Computed values

r2SCAN gives BaSrHf2O6 (space group R3) (at 5 GPa) a lowest zone-centre optic mode frequency (negative when imaginary) of 113.0 cm^-1, a one-third of the trace of the high-frequency dielectric tensor of 3.784, an orientationally averaged refractive index in the long-wavelength limit of 1.945 and an optical anisotropy Δn (ne − no) of -0.077.